DFT results

Within r2SCAN meta-GGA, an O vacancy with added NH near the interface of SiO2 on the polar faces of 4H-SiC (0.7 Å into the amorphous SiO2 from interface 2, the C face (000-1) of 4H-SiC against SiO2) (remark: one site in one model; shallow levels aren't counted) is found to have a stable charge state q at EF = EV (4H-SiC) of 1 e and a lowest-formation-energy charge state at the 4H-SiC conduction band minimum of 0.00 e.